Calculated properties

According to vdW-DF-C09, Pt2Ni3Pd3Ge4Si4 (I4mm) (remark: doubtful: it includes the strain energy of another functional's geometry) has a mixing energy relative to PtNi3Ge2Si2 and PtPd3Ge2Si2 in the Pmm2 structure of 18.17 meV per atom.